Simulation summary

gaseous OsOCl4⁻, doublet, anion of: tetrachlorooxoosmium by ωB97X-D3(BJ) => distance between Os and O 1.679 Å, shortest central atom–ligand distance d(Os–Cl) 2.256 Å, longest Os(center)–Cl(ligand) distance 2.358 Å, smallest ∠(Cl–Os–Cl) 88 deg, largest chlorine–osmium–chlorine bond angle 171 deg, smallest angle between Os–Cl and Os–O bonds at the same Os atom 94 deg